Calculations on GaAlNP in #25 with DFT-PBEsol (remark: doubtful) yield a density of states within about 0.4 eV of the Fermi energy of 0.049 states/eV per atom. Calculations on a neutral vacant Rh site in CuAl2-type Zr2Rh (24-atom supercell) with DFT-r2SCAN yield an average outward relaxation of the first-neighbor shell around the defect of -0.015 angstrom and a maximum host-atom displacement of 0.032 angstrom. With HSE06@PBE, we obtain for the (010) surface of Ga5AlAs6 in Cm (12.2 Å film) an electron affinity (EA) of 3.77 eV. With DFT-PBEsol, we obtain for a (100)-oriented TiNbS4 surface in #65 (t_film = 12.5 Å) a surface energy σ of 0.48 J/m². With DFT (LDA), we obtain for a neutral Ba self-interstitial in Ba2ZrSnO6 in #123 (30-atom cell, chemical potentials of the pure elements) (remark: doubtful: it includes the strain energy of another functional's geometry) an E_f of 8.81 eV. Calculations on a (11-20)-oriented Ga2NAs surface in #156 (t_film = 7.1 Å) with PW91 (remark: doubtful: it includes the strain energy of another functional's geometry) yield a surface energy σ of 0.01 J/m². With PBE+D3(BJ), we obtain for a neutral vacant Ba site in BaAu2O4 in #88 (28-atom supercell) a total spin magnetic moment of the cell of 2.001 μB and a largest on-site spin moment of 0.111 μB. Calculations on a neutral P vacancy (next to 3 Al and 1 Ga) in GaAl4P5 in Imm2 (30-atom cell, from the pure elements) with WC (remark: doubtful: it includes the strain energy of another functional's geometry) yield an E_f of 3.94 eV.